DFT results

Calculations on a single Cr atom inserted into an amorphous SiCN:H network with 39 at.% H (averaged over the lowest-energy site in each cell) with r2SCAN (remark: not checked against measurements; the glass is a bond-switching model; inside a band) yield an ε(+3/+2) − E_v of -0.82 eV.